[r2SCAN] AgCuF6 (C2, #5) (remark: doubtful: two programs disagree under PBEsol): mean separation ⟨d⟩ between silver and its 6 closest neighbors = 2.053 Å
[PBEsol] In4AgAu3As8 (P-1, #2): mean separation ⟨d⟩ between silver and its 6 closest neighbors = 2.752 Å